Calculated properties

## baddeleyite-type HfO2, complex formed by hafnium-site barium and hafnium-site tantalum, charge 0, spin 1/2, about C1 symmetry, nucleus: Hf with 7 O at 2.00 to 2.77 Å, 2.77 Å from the atom with the most spin
DD-PBE0 on HSE06 geometries results
remark: this charge is never the stable one; the isotropic part lacks core polarization
isotropic hyperfine coupling constant of ¹⁷⁷Hf: -14.6 MHz
dipolar ¹⁷⁷Hf hyperfine coupling constant T (A∥ = a_iso + 2T): 0.31 MHz